First-principles data

[r2SCAN] AgF₃ (space group P2₁/c, no. 14): E_form = -1.15 eV atom⁻¹
[revTPSS] Mn₅GeB₂ (space group I4/mcm, no. 140): E_form = -0.39 eV atom⁻¹
[r2SCAN] MnFe3Si4 (space group Im-3m): E_form = -0.25 eV atom⁻¹
[r2SCAN] Li3InV2O8 (space group R3): E_form = -2.40 eV atom⁻¹